First-principles data

Within r2SCAN+rVV10, orthorhombic GaAu₂Ba₆ (#69) is found to have a volume of 41.7 Å³ per atom.
Within r2SCAN+SOC, orthorhombic Cr₃V (#63) is found to have an orbital magnetic moment of vanadium with spins along c of -0.020 μB.
tetragonal Pt₅Ni₄Co₄ (#87) was studied in r2SCAN+SOC, where its orbital magnetic moment of cobalt with spins along c equals 0.068 μB, its orbital magnetic moment of nickel with spins along c equals 0.043 μB and its local orbital moment on Ni for spin quantisation along the a axis equals 0.032 μB.
Within r2SCAN+rVV10, K2BaHgAs2 (Pmc21) is found to have a Hg NQCC (absolute value) of 435 MHz and a highest Hg NQR frequency of 217 MHz.
A vacant B site in tetragonal Ca₃BN₃ (#123) was studied in r2SCAN with HSE06 band edges, where its unpaired-electron count n_unp at a net charge of +1 equals 2.
Within r2SCAN meta-GGA, tetragonal IrNi₃Sc₂Si₄ (#115) is found to have an electric field gradient V_zz at Ir of -5.36 ×10²¹ V/m² and an EFG asymmetry parameter η at the Ir site of 0.00.
The 193Ir Mössbauer spectrum of orthorhombic Ga₄IrLa (#63) was studied in r2SCAN meta-GGA, where its QS(Ir) equals 1.54 mm/s, its electric field gradient V_zz at Ir equals 9.72 ×10²¹ V/m² and its EFG asymmetry parameter η at the Ir site equals 0.39.
Within r2SCAN meta-GGA, CeYCu2Si2 (P-3m1) is found to have a density of electronic states at ε_F of 0.46 per eV per atom.
Within r2SCAN+SOC, tetragonal Al₂Ir₂CoMnV₂ (#115) is found to have an orbital magnetic moment of vanadium with spins along c of -0.002 μB, an orbital magnetic moment of manganese with spins along c of 0.031 μB, an orbital magnetic moment of cobalt with spins along c of 0.024 μB, a local orbital moment on V for spin quantisation along the a axis of 0.009 μB, a local orbital moment on Mn for spin quantisation along the a axis of 0.015 μB and a local orbital moment on Co for spin quantisation along the a axis of 0.028 μB.
Within r2SCAN meta-GGA, Fe7Zn (I4/mmm) is found to have a C12 of 66.8 GPa and a C66 of 21.7 GPa.
Within r2SCAN+SOC, rhombohedral ScMn₃Cs₂F₁₂ (#166) is found to have a μ₀H_K of 1.0 T.
The 197Au Mössbauer spectrum of ZrTiCuAu (P4mm) was studied in r2SCAN meta-GGA, where its QS(Au) equals -1.75 mm/s, its electric field gradient V_zz at Au equals -16.5 ×10²¹ V/m² and its EFG asymmetry parameter η at the Au site equals 0.00.